Na2CrVN4 (space group I-4); DFT-r2SCAN; Cr–N nearest-neighbor distance: 1.76 Å; V–N nearest-neighbor distance: 1.80 Å; Na–N nearest-neighbor distance: 2.46 Å
HfTi2Al2 (space group P4/mbm); DFT-r2SCAN; Hf 5d PDOS at E_F (states/eV/Hf atom): 0.59; Ti 3d PDOS at E_F (states/eV/Ti atom): 0.81; Al 3p PDOS at E_F (states/eV/Al atom): 0.13
Rb2HgF5 (space group C2/c); DFT-r2SCAN; G: 8.2 GPa; elastic modulus (E): 22.4 GPa; Poisson's ratio: 0.38; density: 4.74 g/cc; incompressibility K: 29.8 GPa; Ranganathan–Ostoja-Starzewski anisotropy index: 1.8
IrZn (space group C2/m), 193Ir Mössbauer spectroscopy; DFT-r2SCAN; Ir IS vs. Ir metal: -0.21 mm/s